Calculated properties

- low-density a-InGaZnO4 (4.75 g/cm³) with interstitial H, mean over sites: DD-PBE0 + transition-state theory with r²SCAN prefactors (remark: a learned potential made the glass; not checked against measurements) log10(k/s⁻¹) for the lowest-barrier proton transfer between O atoms at 100 °C, q = +1 3.2, log10(k/s⁻¹) for the lowest-barrier proton transfer between O atoms at 250 °C, q = +1 5.8, log10(k/s⁻¹) for the lowest-barrier proton transfer between O atoms at 400 °C, q = +1 7.4